Simulation summary

* TiNb₃Al₂C₂ in P3m1, N(C) (next to 3 Nb and 3 Ti), 1-in-8 replacement: GGA-PBE lattice parameter a 3.088 Å, length of lattice vector c 13.93 Å, ⟨d_NN⟩ (dopant site, 6-fold coordination) 2.147 Å, change in average atomic volume -0.457 %
* Ga2TeSe in P63mc, sheet, 2 layers: PBE+D3 electron effective mass 0.15 m₀
* InS in P6₃/mmc, nanosheet, 2-layer-thick film: r²SCAN+D4 valence band maximum below the vacuum level 6.38 eV
* ordered ZrGe₀.₅Si₀.₅O₄ in I4̄, Vac(Zr) (q = 0) (site 1 of 2), 24-atom host supercell: GGA-PBE average outward relaxation of the first-neighbor shell around the defect 0.145 Å, maximum host-atom displacement 0.286 Å